ZrTa2N (P4/nmm) / PBEsol / volume: 15 Å³ per atom
Y4Bi3 (I-43d), Cd replacing Bi, substituted fraction x = 1/12 / r2SCAN / density of states within about 0.4 eV of the Fermi level: 0.896 states/eV per atom
α-Zn3P2 (P42/nmc), Sb substituting for P (site 1 of 3), 1 in 16 / RS-DDH+SOC / calculated widest gap near the Fermi level: 0.753 eV / calculated gap between filled and empty levels: 0.753 eV [expt.: undoped Zn3P2 (tetragonal, P42/nmc): band gap = 1.5 eV (direct)]
ordered Sn0.25Ge0.625Si0.125 (Cm), neutral Si vacancy, 32-site supercell / r2SCAN / density of states within about 0.4 eV of the Fermi level: 0.177 states/eV per atom
ordered InSe0.75S0.25 (P3m1), neutral H interstitial, 32-site supercell / r2SCAN+D3(BJ) (remark: doubtful: the moment doesn't fit the electron count, so bands are partly filled on this k-mesh) / net spin moment of the cell: 0.559 μB / largest spin moment on one atom: 0.053 μB
Pt2Pd8Bi (P-1), neutral Pt vacancy, 33-atom cell / r2SCAN+SOC / density of states within about 0.4 eV of the Fermi level: 1.110 states/eV per atom
LiH3O2 (C2/m), F replacing O (3-fold site), substituted fraction x = 1/16 / r2SCAN+D3(BJ) / lattice constant a: 7.706 Å / lattice constant b: 8.219 Å / lattice constant c: 3.169 Å / mean distance from the doped site to its nearest neighbour: 1.765 Å / change in volume per atom: 6.832 %
LiLa2AuO2Se2 (P-4m2), Mg replacing Li, substituted fraction x = 1/4 / r2SCAN / calculated widest gap near the Fermi level: 1.500 eV / calculated gap between filled and empty levels: 0.000 eV
La2Au3AgAl4 (C222), Sn substituting for Al (site 2 of 3), 1 in 12 / r2SCAN / lattice constant a: 6.321 Å / lattice constant b: 6.322 Å / lattice constant c: 10.58 Å / mean distance from the doped site to its 4 nearest neighbours: 2.739 Å / change in volume per atom: 1.300 %
NaCaCoH6 (F-43m), (110) surface, 4.9 Å film / HSEsol / ionization potential: 6.3 eV
ZrGeO4 (I41/a), Ag substituting for Ge, 1 in 4 / HSE06 / substitution energy: 8.7 eV
Pd3As (P1), Pb replacing As, substituted fraction x = 1/8 / LDA (remark: doubtful: it includes the strain energy of another functional's geometry) / substitution energy: 1.2 eV